Computed values

When orthorhombic CaHf₄N₆ [Cmcm] is calculated with HSE06 with spin-orbit coupling where it matters, averaged at 300 K, over all directions, the direction-averaged hole mass from HSE06 is 1.41 m_e.
When orthorhombic Tl₂Cu₂SnTe₄ [Fmm2] is calculated with HSE06 with spin-orbit coupling where it matters, averaged at 300 K, over all directions, the direction-averaged hole mass from HSE06 is 0.45 m_e.